- CaC2O4·3H2O (P-1): r2SCAN+rVV10 rms displacement at 298 K (Ca, a) 0.109 Å, rms displacement at 298 K (Ca, b) 0.109 Å, rms displacement at 298 K (Ca, c) 0.101 Å, rms displacement at 298 K (H, a) 0.206 Å, rms displacement at 298 K (H, b) 0.187 Å, rms displacement at 298 K (H, c) 0.183 Å
- BaZrSi2O7 (P21/c): r²SCAN rms displacement at 298 K (Si, a) 0.065 Å, rms displacement at 298 K (Si, b) 0.070 Å, rms displacement at 298 K (Si, c) 0.066 Å, rms displacement at 298 K (O, a) 0.093 Å, rms displacement at 298 K (O, b) 0.091 Å, rms displacement at 298 K (O, c) 0.090 Å
- MgFe(CO3)2 (P-1): r2SCAN+U rms displacement at 298 K (C, a) 0.071 Å, rms displacement at 298 K (C, b) 0.071 Å, rms displacement at 298 K (C, c) 0.076 Å, rms displacement at 298 K (O, a) 0.079 Å, rms displacement at 298 K (O, b) 0.079 Å, rms displacement at 298 K (O, c) 0.093 Å
- MgP6N12H4 (Cmce): r²SCAN rms displacement at 298 K (N, a) 0.076 Å, rms displacement at 298 K (N, b) 0.070 Å, rms displacement at 298 K (N, c) 0.072 Å, rms displacement at 298 K (H, a) 0.112 Å, rms displacement at 298 K (H, b) 0.206 Å, rms displacement at 298 K (H, c) 0.128 Å
- PtS2 (R-3m): r2SCAN+rVV10 rms displacement at 298 K (Pt, c) 0.118 Å, rms displacement at 298 K (Pt, perpendicular to c) 0.062 Å, rms displacement at 298 K (S, c) 0.120 Å, rms displacement at 298 K (S, perpendicular to c) 0.079 Å
- SrEr2S4 (Pnma): r²SCAN rms displacement at 298 K (S, a) 0.094 Å, rms displacement at 298 K (S, b) 0.083 Å, rms displacement at 298 K (S, c) 0.090 Å
- YAgP2S6 (P-31c): r2SCAN+rVV10 rms displacement at 298 K (Ag, c) 0.411 Å, rms displacement at 298 K (Ag, perpendicular to c) 0.206 Å, rms displacement at 298 K (Y, c) 0.138 Å, rms displacement at 298 K (Y, perpendicular to c) 0.104 Å, rms displacement at 298 K (P, c) 0.119 Å, rms displacement at 298 K (P, perpendicular to c) 0.103 Å
- LaYO2(O2) (Cm): r²SCAN rms displacement at 298 K (La, a) 0.065 Å, rms displacement at 298 K (La, b) 0.065 Å, rms displacement at 298 K (La, c) 0.068 Å, rms displacement at 298 K (Y, a) 0.071 Å, rms displacement at 298 K (Y, b) 0.070 Å, rms displacement at 298 K (Y, c) 0.063 Å
- MnSc2S4 (C2/m): r²SCAN rms displacement at 298 K (Mn, a) 0.104 Å, rms displacement at 298 K (Mn, b) 0.117 Å, rms displacement at 298 K (Mn, c) 0.115 Å, rms displacement at 298 K (Sc, a) 0.089 Å, rms displacement at 298 K (Sc, b) 0.082 Å, rms displacement at 298 K (Sc, c) 0.081 Å
- SrCaZnP2 (Cmc21): r²SCAN rms displacement at 298 K (Zn, a) 0.088 Å, rms displacement at 298 K (Zn, b) 0.133 Å, rms displacement at 298 K (Zn, c) 0.113 Å, rms displacement at 298 K (P, a) 0.083 Å, rms displacement at 298 K (P, b) 0.106 Å, rms displacement at 298 K (P, c) 0.100 Å
- BiO(NO3) (Pcca): r2SCAN+rVV10 rms displacement at 298 K (Bi, a) 0.087 Å, rms displacement at 298 K (Bi, b) 0.095 Å, rms displacement at 298 K (Bi, c) 0.088 Å, rms displacement at 298 K (N, a) 0.116 Å, rms displacement at 298 K (N, b) 0.093 Å, rms displacement at 298 K (N, c) 0.121 Å
- Cu2Te2O5Cl2 (P-4): r²SCAN rms displacement at 298 K (Cu, c) 0.087 Å, rms displacement at 298 K (Cu, perpendicular to c) 0.121 Å, rms displacement at 298 K (Te, c) 0.087 Å, rms displacement at 298 K (Te, perpendicular to c) 0.110 Å, rms displacement at 298 K (Cl, c) 0.146 Å, rms displacement at 298 K (Cl, perpendicular to c) 0.165 Å